When Ga at the Sn position in rhombohedral SnS2 (R-3m) (crystallographic site 6c, frac. coords. [0, 0, 0.44]) is calculated with r²SCAN+rVV10 with HSE06 band edges, the number of unpaired electrons in the +1 charge state is 0.00, the number of unpaired electrons in the 0 charge state is 1 and the number of unpaired electrons in the -1 charge state is 0.00.

When the (110) face of orthorhombic Fe2CsSe3 (Cmcm) (terminated by Se over Cs) is calculated with r²SCAN+rVV10, the surface energy is 0.23 J/m^2.

We ran r²SCAN+U on the (100) face of tetragonal Mn4OF6 (P4_2/nmc) (terminated by 2 F over 2 Mn, from the bulk band edges) and found that its E_vac − E_VBM is 5.42 eV.

When Mg on Al's site in Mg3Al2Si3O12 (Ia-3d) is calculated with HSE06 hybrid DFT (remark: further charges may be stable), the trap level E_t − E_v (0/-) is 0.80 eV and the trap depth E_c − E_t (0/-) is 6.26 eV.